{"compound": "orthorhombic scandium gallium aluminum nitride ScGa2AlN4", "space_group": "#38", "system": "under uniaxial strain of -0.75% in the [100] direction", "method": "r²SCAN", "maximum first-shell Sc–neighbour separation r_max [Å]": 2.069, "average strain perpendicular to the loading direction [%]": 0.199}